tetragonal Hf<sub>2</sub>Ga<sub>2</sub>Al in P4/mbm, tetragonal, Ti substituting for Hf (Ti<sub>Hf</sub>), on 1 of 16 sublattice sites by r²SCAN+SOC (remark: doubtful: it includes the strain energy of another functional's geometry) => substitutional energy 0.27 eV
tetragonal V<sub>2</sub>Rh<sub>9</sub>Al in P4/mmm, tetragonal, neutral vanadium vacancy (Vac<sub>V</sub>), relative to the pure elements, supercell of 48 atoms by DFT-LDA (remark: doubtful: it includes the strain energy of another functional's geometry) => formation energy E<sub>f</sub> 4.29 eV
tetragonal HfMoN(100) slab in P4/nmm, tetragonal, 9.5 Å thin film by HSE06 hybrid DFT => calculated band gap 0.00 eV
B-Ta2O5 in C2/c, (001) surface, 8.0 Å film by SG4 (remark: doubtful: it includes the strain energy of another functional's geometry) => surface energy γ 1.55 J/m²
orthorhombic Pd<sub>3</sub>Au<sub>2</sub>Al(010) slab in Cmmm, orthorhombic, 18.6 Å thin film by r²SCAN+SOC => electron work function 4.94 eV
RhCu2 in P-3m1, Ag substituting for Rh, 1 in 9 by rev-vdW-DF2 (remark: doubtful: it includes the strain energy of another functional's geometry) => substitutional energy 0.44 eV
D024 TiPd<sub>3</sub>, As substituting for Ti (As<sub>Ti</sub>) (site 2 of 2), dopant: As, 25% by r2SCAN meta-GGA => a 5.519 angstrom, cell length c 9.055 angstrom, average distance from the dopant site to its 12 nearest neighbors 2.782 angstrom, relative change in mean atomic volume 1.184 %
hexagonal NaGeP(11-20) slab in P6<sub>3</sub>mc, hexagonal, 5.4 Å thin film by HISS => calculated E<sub>g</sub>^dir 1.933 eV